{"formula": "CuP2SbSe6", "sg": "P-31c", "xc": "GLLB-SC", "mean electron effective mass [m_e]": 0.19}
{"formula": "Y2Ca2CP2", "sg": "P-6m2", "xc": "PBE", "remark": "doubtful", "density of states within about 0.2 eV of the Fermi level [states/eV per atom]": 0.119}